First-principles data

Crystal & Space group & Theory & Hubbard-I f-to-conduction-band excitation energy [eV] \\
\hline
EuZnIO6 & P312 & PBEsol & 7.9 \\
AuSmAs2 & Pnma & PBEsol & 6.0 \\
Pu2O3 & P-3m1 & PBEsol & 2.7 \\
Eu2SiO4 & C2/m & PBEsol & 2.2 \\
MoSmTe5 & P-1 & PBEsol & 6.8 \\
Yb2NiCu & Amm2 & PBEsol & 5.9 \\
Sm3CaN & Pm-3m & PBEsol & 5.1 \\
Eu2O2S & P-3m1 & PBEsol & 7.8 \\
EuBeSbO5 & C2/c & PBEsol & 8.7 \\
Zr4EuS5 & P-6m2 & PBEsol & 1.0 \\
ScEuNa2O4 & R-3m & PBEsol & 6.9 \\
SmBiPo & P4/nmm & PBEsol & 6.1 \\